First-principles data

With rev-vdW-DF2, we obtain for the band of the Si-O stretch of OH bonded to Si (mixed with the motion of the slab's own bonds; the higher in wavenumber of 2 such; one mode per cell) at the reacting site after the step O-H* + MoOCl4 → O-MoOCl3* + HCl on α-cristobalite SiO2(101) with 4.9 single silanols per nm² (1.6 nm² cell) (remark: not checked against measurements; the product may have lower forms) an infrared intensity (per cell, field normal to the surface) of 52 km/mol.
With r²SCAN+rVV10, we obtain for the band of the O-H stretch of OH bonded to Hf and Si (one mode per cell) at the reacting site after the step O-H* + HfCl4 → O-HfCl3* + HCl on Si(100)-2×1 saturated with one OH and one H per dimer (OH groups aligned on one side of the row) (cell covering 1.2 square nanometres) (remark: not checked against measurements; this method's intensities are noisy on Si and Ge, and weak ones by twofold or more; the product may have lower forms) an infrared intensity (per cell, field normal to the surface) of 28 km/mol.